At the r2SCAN level, B on Si's site near the interface of nitrided SiO2 on the polar faces of 4H-SiC (3.7 Å into the 4H-SiC from interface 1, the Si face, (0001), of 4H-SiC against nitrided SiO2) (remark: one site in one model; the same calculation in HSE06 missed its lab check) shows an E(0/-1) − E$_{V}$ in terms of the 4H-SiC valence band edge of 0.70 eV.